GGA-PBEsol run on LaScTaNbO8 (space group P1), 2 + 2 superlattice finished: mean distance from Ta to its 4 nearest neighbours = 1.887 Å